Computed values

Mg2SrPAs (space group No. 156); DFT (PBEsol); low-frequency dielectric constant: 14.6
ordered Mg0.8Zn0.2Se (space group No. 166); DFT (PBEsol); low-frequency dielectric constant: 25.2
Mg3In2Se6 (space group R3); r2SCAN meta-GGA; low-frequency dielectric constant: 8.5
SrAl4O7 (strontium dialuminate) (space group No. 15), uniaxial [010] strain of -1%; r2SCAN meta-GGA; low-frequency dielectric constant: 7.1
CsSrCO3F (space group P-6m2), +1.5% biaxial strain in the (11-20) plane, other dimensions held; r²SCAN+D3(BJ)-ATM; low-frequency dielectric constant: 6.8
BiO2 (bismuth dioxide) (space group No. 15), uniaxial [001] strain of +3%; r2SCAN meta-GGA; low-frequency dielectric constant: 24.3
CdRb2F4 (space group No. 139), -0.8% isotropic strain within the (001) plane; DFT (PBEsol); low-frequency dielectric constant: 13.9
SnCa2Se2S (space group No. 44); DFT (PBEsol) (remark: doubtful); low-frequency dielectric constant: 38.7
Nb2Ba2O7 (space group No. 12), uniaxial [010] strain of +3%; DFT (PBEsol); low-frequency dielectric constant: 8.7
MgCd2STe2 (space group I-4m2); DFT (PBEsol) (remark: doubtful); low-frequency dielectric constant: 10.0
pyrite-type GeN2, at 5 GPa; r2SCAN meta-GGA; low-frequency dielectric constant: 14.2
MgBeH2F2 (space group C2); DFT (PBEsol); low-frequency dielectric constant: 3.8
Mg4Se3O5 (space group No. 146); DFT (PBEsol); low-frequency dielectric constant: 25.3
Ag3P11 (space group No. 8); DFT (PBEsol) (remark: doubtful); low-frequency dielectric constant: 13.3
Al2GaBN4 (space group No. 6); DFT (PBEsol); low-frequency dielectric constant: 12.0
In3Cd3P3SeS2 (space group No. 8); DFT (PBEsol) (remark: doubtful); low-frequency dielectric constant: 12.5